{"compound": "WMoS₃Se", "space_group": "Pmc2₁", "system": "antimony incorporated on the sulfur sublattice (site 3 of 3), 1 in every 12 substituted", "method": "r2SCAN-L", "remark": "doubtful: the moment doesn't fit the electron count, so bands are partly filled on this k-mesh", "total spin magnetic moment of the cell [Bohr magnetons]": 0.880, "largest atomic spin magnetic moment [Bohr magnetons]": 0.121}
{"compound": "BaCa₂Ti₂H₁₄", "space_group": "I4/mmm", "system": "neutral missing hydrogen atom (4-fold site), supercell size: 38 atoms", "method": "r2SCAN+rVV10", "total spin magnetic moment of the cell [Bohr magnetons]": 1, "largest atomic spin magnetic moment [Bohr magnetons]": 0.247}
{"compound": "K₄H₃F", "space_group": "I4/mmm", "system": "neutral missing fluorine atom, supercell size: 32 atoms", "method": "PBEsol+D3(BJ)", "total spin magnetic moment of the cell [Bohr magnetons]": 1.001, "largest atomic spin magnetic moment [Bohr magnetons]": 0.016}
{"compound": "YSc3In2N6", "space_group": "Amm2", "system": "neutral N vacancy (next to 1 In and 5 Sc), 24-atom cell", "method": "PBEsol", "remark": "doubtful", "total spin magnetic moment of the cell [Bohr magnetons]": 0.140, "largest atomic spin magnetic moment [Bohr magnetons]": 0.023}
{"compound": "boron disulfide (BS₂)", "space_group": "P2₁/c", "system": "carbon incorporated on the boron sublattice (site 2 of 2), 1 in every 8 substituted", "method": "mBEEF", "total spin magnetic moment of the cell [Bohr magnetons]": 0.998, "largest atomic spin magnetic moment [Bohr magnetons]": 0.349}
{"compound": "delta-strontium metasilicate", "system": "yttrium incorporated on the strontium sublattice (site 3 of 3), 1 in every 6 substituted", "method": "r²SCAN", "total spin magnetic moment of the cell [Bohr magnetons]": 1, "largest atomic spin magnetic moment [Bohr magnetons]": 0.160}
{"compound": "CsRbLi₄Sb₂", "space_group": "Pmm2", "system": "neutral native rubidium interstitial, supercell size: 32 atoms", "method": "r2SCAN+D3(BJ)-ATM", "remark": "doubtful", "total spin magnetic moment of the cell [Bohr magnetons]": 0.000, "largest atomic spin magnetic moment [Bohr magnetons]": 0.000}
{"compound": "post-perovskite magnesium metasilicate", "system": "tantalum incorporated on the magnesium sublattice, 1 in every 12 substituted", "method": "r²SCAN", "total spin magnetic moment of the cell [Bohr magnetons]": 1, "largest atomic spin magnetic moment [Bohr magnetons]": 0.526}
{"compound": "Mg₃MnN₃", "space_group": "P3", "system": "neutral manganese-on-magnesium antisite, supercell size: 42 atoms", "method": "MGGAC", "total spin magnetic moment of the cell [Bohr magnetons]": 5, "largest atomic spin magnetic moment [Bohr magnetons]": 4.009}
{"compound": "CsBC₄N₄", "space_group": "C2/c", "system": "cadmium incorporated on the boron sublattice, 1 in every 4 substituted", "method": "BEEF-vdW", "total spin magnetic moment of the cell [Bohr magnetons]": 1, "largest atomic spin magnetic moment [Bohr magnetons]": 0.101}
{"compound": "lithium metatantalate (LiTaO₃)", "space_group": "P-1", "system": "fluorine incorporated on the oxygen sublattice (site 2 of 3), 1 in every 18 substituted", "method": "r2SCAN+D3(BJ)-ATM", "total spin magnetic moment of the cell [Bohr magnetons]": 1, "largest atomic spin magnetic moment [Bohr magnetons]": 0.210}
{"compound": "orthorhombic copper metagermanate", "system": "sulfur incorporated on the oxygen sublattice (3-fold site), 1 in every 18 substituted", "method": "r2SCAN+rVV10", "remark": "not the ground state", "total spin magnetic moment of the cell [Bohr magnetons]": 6, "largest atomic spin magnetic moment [Bohr magnetons]": 0.719}
{"compound": "Cs2AgCuO4", "space_group": "Amm2", "system": "neutral Cu vacancy, 32-atom cell", "method": "MS-PBEl", "total spin magnetic moment of the cell [Bohr magnetons]": 3, "largest atomic spin magnetic moment [Bohr magnetons]": 0.630}
{"compound": "potassium metatantalate (KTaO₃)", "space_group": "C2/m", "system": "neutral missing oxygen atom (site 2 of 3), supercell size: 30 atoms", "method": "r²SCAN", "total spin magnetic moment of the cell [Bohr magnetons]": 2}
{"compound": "CaPS₃", "system": "germanium incorporated on the phosphorus sublattice in a sheet, 1 in every 6 substituted", "method": "N12-SX", "total spin magnetic moment of the cell [Bohr magnetons]": 1}
{"compound": "Hf₄S₅Se₃", "space_group": "P3m1", "system": "scandium incorporated on the hafnium sublattice (site 2 of 4), 1 in every 12 substituted", "method": "r2SCAN+D3(BJ)", "remark": "doubtful", "total spin magnetic moment of the cell [Bohr magnetons]": 0.178, "largest atomic spin magnetic moment [Bohr magnetons]": 0.030}